Computed values

MoO(CH2CHCH2) adsorbed on Mo(110) was studied in r2SCAN+rVV10//rev-vdW-DF2 (remark: the same calculation in rev-vdW-DF2 missed its lab check), where its formation energy taking Mo(s), CH₄(g), H₂O(g) and H₂(g) as the reference states equals 0.51 eV.